Calculated properties

compound  space group  functional  ΔEf [eV/atom]
HgRa  Cmcm, #63  r2SCAN  -0.49